## alpha-silicon nitride, P(i) defect
HSE06 hybrid DFT results
r_min(P–N), charge state q = +3: 1.81 Å
r_min(P–N), charge state q = +2: 1.79 Å
r_min(P–N), charge state q = +1: 1.85 Å
r_min(P–N), charge state q = 0: 1.85 Å
r_min(P–N), charge state q = -1: 1.89 Å
r_min(P–Si), charge state q = -3: 2.17 Å

## tetragonal (P42/nmc) Hf0.5Zr0.5O2 with Pb on 6.25% of the cation sites and compensating vacancies on 3.12% of the O sites, stress-free, one quasi-random Hf15Zr15Pb2O62 cell
DFT-LDA results
remark: not checked against measurements; the tetragonal cell is distorted, and is tetragonal only on average
shortest axis of the pseudocubic unit cell: 5.068 Å
intermediate pseudocubic lattice parameter: 5.075 Å
max(apc, bpc, cpc): 5.121 Å

## α-alumina (#167), Pt(Al) defect, BTE-RTA, T = 300 K, q = +1, n_def = 1e20 cm⁻³, carrier-phonon scattering not included
r²SCAN + T-matrix and Boltzmann transport results
remark: this method missed its lab check on dopants that give free carriers; the defect's scattering is probably a little low
vibrational frequency below which modes carry 50% of the phonon heat flux: 4.8 THz
cutoff phonon mean free path for 50% accumulation of κ_lat: 26 nm

## the gas-phase reaction MoF6 → MoF5 + F
PBE0-D3(BJ) results
molar reaction enthalpy at 298 K: 352.1 kJ/mol
ΔS at 298 K and 1 bar: 172 J/(mol K)

## α-cristobalite SiO2(101) surface with a single-silanol density of 4.9 nm⁻², reaction O-Sn(NMe2)3* + OH → O-Sn(NMe2)2(OH)* + NMe2 (ligand's substitution by a radical; following O-H* + Sn(NMe2)4 → O-Sn(NMe2)3* + HNMe2; the grafted Sn is bonded to one O of the surface), surface supercell of 1.63 nm²
rev-vdW-DF2//r²SCAN+rVV10 results
remark: not checked against measurements; an electron probably moves on adsorption; the saddle may be that of another motion; the surface has already gained unpaired spins
activation energy from the adsorbed state: 0.33 eV
max(Ej − Ei) over all states i and later states j of the reaction path, including the desorbed state: 0.77 eV

## GaN with 16.7% cation-site Sc doping in the layered-hexagonal (h-BN-type) phase, layers held planar, Ga40Sc8N48 SQS supercell, one configuration, coherent with wurtzite (0001) at -3% biaxial strain
r²SCAN+rVV10 results
remark: not checked against measurements
ΔE relative to the wurtzite film: 604.7 meV per formula unit

## tungsten (W) (#229), bound vacancy–chlorine pair, vacancy creation plus Cl insertion beside 9 W, HCl dissociating to supply Cl and give off H2
r²SCAN+rVV10 on rescaled r²SCAN geometries results
remark: not checked against measurements
solution energy E_sol excluding zero-point energy: 5.33 eV
solution energy with zero-point vibrational energy (ZPVE) evaluated at the r2SCAN level: 5.32 eV

## CCHCC(ads) → CHC(ads) + C2(ads) on mixed-terminated (Al/Ir) IrAl(110)
rev-vdW-DF2 results
remark: this method missed its lab check
activation barrier relative to the adsorbed reactant: 1.13 eV

## NH3 adsorbed on Si-terminated ZrSi2(021) (axes c < a < b)
rev-vdW-DF2 results
ΔZPE_ads: 0.11 eV
net atoms-in-molecules (AIM) charge of the adsorbate: 0.02 e
adsorbate-induced work function change, one adsorbate per 0.92 nm²: -0.79 eV
maximum harmonic vibrational wavenumber of the adsorbate: 3429 cm^-1

## CH3NC(CH3)NCH2(ads) → CH3CNCH3(ads) + CH2N(ads) on mixed-terminated (Al/Sc) Al3Sc(111)
rev-vdW-DF2 results
remark: this method missed its lab check
activation barrier relative to the adsorbed reactant: 0.81 eV
transition-state energy referenced to the vapor-phase reactant: -2.28 eV

## Al solute at the Σ9 (221)[1-10] STGB in fcc Ir, 1.13 at/nm² of solute
RPBE results
remark: the same calculation in r2SCAN missed its lab check
minimum segregation energy over all sites, relative to the most stable bulk Ir site (negative if bound): -0.13 eV

## fluorinated hexagonal La2O3(0001), with 15.0 F per nm², surface F atom (bonded to 4 La; 2.3 Å below the surface's top heavy atom; one of 4 alike)
r²SCAN on r²SCAN+rVV10 geometries results
remark: one of several forms of this termination; the surface is metastable, as it has a lower form
atoms-in-molecules (AIM) charge on F in the ground state: -0.82 e
range (max − min) of F 1s shifts over like atoms in the initial-state approximation: 0.19 eV